Calculated properties

| formula | space group | functional | strong optical absorption onset E_onset at 10 μm⁻¹ [eV] | reflectivity at 589 nm [%] | index of refraction at 589 nm | extinction coefficient k at 589 nm | index of refraction at 193 nm | extinction coefficient k at 193 nm |
|---|---|---|---|---|---|---|---|---|
| Cu2CdSiTe4 | Fmm2 | r²SCAN | 1.655 | 31.27 | 3.250 | 0.924 | 1.681 | 2.043 |